First-principles data

r²SCAN gives the (100) surface of Ni3Cu2 in C2/m a r2SCAN-calculated energy of nondissociative adsorption of H2O of -0.57 eV.

r²SCAN predicts that the (0 0 1) tetragonal AuRuTa2 surface in P4/mmm, no. 123 has a r2SCAN-calculated energy of nondissociative adsorption of H2O of -1.15 eV.

r²SCAN gives the (10-10) hexagonal MnN surface in P63/mmc, no. 194 a r2SCAN-calculated energy of nondissociative adsorption of H2O of -0.64 eV.

r²SCAN gives the (0 1 0) orthorhombic ZnTi2N surface in Cmcm, no. 63 a r2SCAN-calculated energy of nondissociative adsorption of H2O of -0.42 eV.

r²SCAN predicts that the (1 0 0) cubic NbTi7N8 surface in Fm-3m, no. 225 has a r2SCAN-calculated energy of nondissociative adsorption of H2O of -0.62 eV.

r²SCAN gives the (0001) hexagonal Tl5Ti12C8 surface in P-6m2, no. 187 a r2SCAN-calculated energy of nondissociative adsorption of H2O of -0.13 eV.

r²SCAN predicts that the (001) surface of Ta8Zn3 in C2/m has a r2SCAN-calculated energy of nondissociative adsorption of H2O of -0.41 eV.

r²SCAN gives the (001) surface of Ge34Sb5 in P-1 a r2SCAN-calculated energy of nondissociative adsorption of H2O of -0.67 eV.

r²SCAN predicts that the (11-20) trigonal TlPd3MgSb surface in P3m1, no. 156 has a r2SCAN-calculated energy of nondissociative adsorption of H2O of -0.85 eV.

r²SCAN predicts that the (0 0 1) orthorhombic Cu17NiGe2 surface in Pmm2, no. 25 has a r2SCAN-calculated energy of nondissociative adsorption of H2O of -0.57 eV.

r²SCAN predicts that the (001) surface of Ta3SiB4 in Pmmm has a r2SCAN-calculated energy of nondissociative adsorption of H2O of -0.16 eV.

r²SCAN predicts that the (0001) rhombohedral Be3Cu surface in R3m, no. 160 has a r2SCAN-calculated energy of nondissociative adsorption of H2O of -0.66 eV.

r²SCAN gives the (0001) trigonal Nb4Ga2In3Li3O8 surface in P-3, no. 147 a r2SCAN-calculated energy of nondissociative adsorption of H2O of -0.14 eV.

r²SCAN predicts that the (11-20) trigonal In3Ni2 surface in P-3m1, no. 164 has a r2SCAN-calculated energy of nondissociative adsorption of H2O of -0.30 eV.

r²SCAN gives the (001) surface of Sn6As4OS in Cm a r2SCAN-calculated energy of nondissociative adsorption of H2O of -0.26 eV.

r²SCAN gives the (0 0 1) tetragonal AuOsTa2 surface in P4/nmm, no. 129 a r2SCAN-calculated energy of nondissociative adsorption of H2O of -0.24 eV.